r2SCAN gives monoclinic WNbCr₂O₈ in Cm, monoclinic a density of 5.70 g/cm³ and a cohesive energy of 6.14 eV/atom.
r2SCAN predicts that trigonal Pb₂FeC₆N₆ in P3̄, trigonal has a density of 4.27 g/cm³, an energy above competing phases of 195 meV/atom and a cohesive energy of 5.48 eV/atom.
r2SCAN gives monoclinic Os₃Sr₂B₅ in C2, monoclinic a density of 9.33 g/cm³, an energy above competing phases of 296 meV/atom, a cohesive energy of 5.98 eV/atom and a states at Fermi level of 0.30 per eV per atom.
r2SCAN gives Ba2LaTaO6 in R-3 a density of 7.08 g/cm³, an energy above competing phases of -31 meV/atom and a cohesive energy of 6.68 eV/atom.
r2SCAN predicts that orthorhombic ordered Sr₀.₅Ca₀.₅F₂ in Pmc2₁, orthorhombic has a density of 4.17 g/cm³ and a cohesive energy of 5.43 eV/atom.
r2SCAN predicts that monoclinic La₃BN₈C₃ in P2/m, monoclinic has a density of 3.55 g/cm³, an energy above competing phases of 98 meV/atom and a cohesive energy of 6.27 eV/atom.
r2SCAN predicts that ZrNi3Au2 in R3m has a density of 12.77 g/cm³, a cohesive energy of 4.77 eV/atom and a states at Fermi level of 0.43 per eV per atom.
r2SCAN predicts that tetragonal SnCuPt₄Ca₂ in I4/mmm, tetragonal (spin polarisation off) has a density of 12.27 g/cm³, a cohesive energy of 4.85 eV/atom and a states at Fermi level of 0.34 per eV per atom.